{"compound": "Co3Sc6AsP2", "space_group": "C2", "system": "at 10 GPa", "method": "DFT-HSE06", "calculated energy band gap [eV]": 0.00}